Computed values

Crystal & Space group & Case & Functional & Remark & Result \\
\hline
MgO & No. 225 & aluminum-for-magnesium substitution adjacent to a magnesium vacancy, charge +1, spin 1, about C2v symmetry, nucleus: Mg with 6 O at 2.05 to 2.14 Å, 2.14 Å from the atom with the most spin, mean of 4 alike & r2SCAN on HSE06 geometries & the sign means little, as η is near 1 & quadrupole coupling eQVzz/h of ²⁵Mg -2.22 MHz \\
beta-Ga2O3 & C2/m & Al on Ga's site next to Mg on Ga's site, charge 0, spin 1/2, on the Ga site with 6 O at a mean 2.00 Å and the Ga site with 6 O at a mean 2.00 Å, about C1 symmetry, nucleus: Mg with 6 O at 1.97 to 2.17 Å, part of the defect, 2.17 Å from the atom with the most spin & HSE & - & quadrupole coupling eQVzz/h of ²⁵Mg 8.10 MHz; field-gradient asymmetry η 0.74; net spin on the atom (in its Voronoi cell) -0.004 electrons; net s spin on the atom (in its PAW sphere) -0.001 electrons; net p spin on the atom (in its PAW sphere) -0.001 electrons \\